Computed values

Zr$_6$Cr$_3$CuIr$_2$ (No. 65) by SevenNet-0 (machine-learned potential) => volume 17.5 Å³ per atom
ordered Mg$_{0.8}$Zn$_{0.2}$O (No. 71), -2% (010) biaxial strain by AK13 => calculated smallest direct gap 4.994 eV
CsLi$_2$Sb (No. 38) by DFT (PBEsol) => lattice constant a 6.469 Å, lattice constant b 4.771 Å, lattice constant c 8.260 Å, density 3.499 g/cm³, mean distance to the nearest neighbour 2.873 Å
K3SeO4H (P-43m) by r2SCAN+D4 => hole mass (harmonic mean over directions) 1.859 m_e
VN2S6 (R3), +1.5% biaxial strain in the (0001) plane by rVV10 (remark: without LO-TO splitting) => highest zone-center phonon 686 cm⁻¹
ordered Mg$_{0.5}$Hg$_{0.5}$Se (No. 122) by BEEF-vdW => formation energy -0.67 eV per atom
A15 Zr$_3$Sn (No. 223) by DFT (PBEsol) (remark: doubtful) => phonon-limited resistivity at 300 K 87.3 μΩ cm
NbV$_2$Au$_3$ (No. 123) by hybrid DFT (HSE06) => calculated band gap 0.00 eV